[HISS + transition-state theory with r²SCAN prefactors] a-In-Ga-Zn-O (In:Ga:Zn = 2:1:1) containing an H_i defect, N = 171 atoms, sample 4 (remark: a learned potential made the glass; the activation energy is too high, to judge by measurements): log10 of the diffusivity's Arrhenius prefactor in cm²/s (charge +1, 100 to 400 °C) = -2.1